DFT results

DFT-HSE06 predicts that Cu1 Ga1 Ir1 Zn1 (#119) has a theoretical energy band gap of 0.0 eV.

DFT-r2SCAN predicts that Sc3MnPd4 (P4/mmm) has a formation energy from the elements of -0.7 eV/atom.

DFT-r2SCAN gives Be1 Cd5 Te6 (#156) a me* of 0.11 m0.

BEEF-vdW predicts that orthorhombic Cu2GeSe3 has a D(E) averaged from about 0.2 eV below to about 0.2 eV above EF of 0.145 states/eV per atom.

DFT-r2SCAN gives Ag1 Al4 Cu2 Ir1 (#156) (-0.8% uniaxial strain along [0001]) a V/N of 15 Å^3/atom.

HSE03 gives Co2 Cr1 N1 Pd1 (#123) a theoretical energy band gap of 0.0 eV.

DFT-r2SCAN gives Co4 Ni3 Ru1 (#25) (remark: doubtful) a V/N of 11 Å^3/atom.

HSE06+D3(BJ) gives C14H14N4O6 (#2) (at 4.5 GPa) a theoretical energy band gap of 3.4 eV.

HSE06+BSE predicts that F1 O1 P1 (#4) (+3.6% uniaxial strain along [001], other dimensions held) has a lowest direct exciton binding energy of 1.679 eV, a lowest bright exciton energy of 3.987 eV and a n at 589 nm including e–h interaction of 1.787.

PET-OMAD-S (machine-learned potential) gives Cl3 Rb1 (#166) (on the lattice of KCl3) an elastic constant C11 of 16.97 GPa, an elastic constant C12 of 19.34 GPa, an elastic constant C13 of 16.45 GPa, an elastic constant C33 of 20.89 GPa and an elastic constant C44 of -3.63 GPa.

PBEsol+DMFT predicts that Fe4 Si1 Ti3 (#229) has a largest lasting magnetic moment of any d shell in the paramagnetic regime of 0.059 Bohr magnetons, an instantaneous d-shell moment (maximum over sites) of 1.642 Bohr magnetons and a quasiparticle mass enhancement 1/Z of 1.275.

N12 predicts that Ag4 Mo1 Ni3 (#160) (remark: doubtful: it includes the strain energy of another functional's geometry) has a formation energy from the elements of 0.3 eV/atom.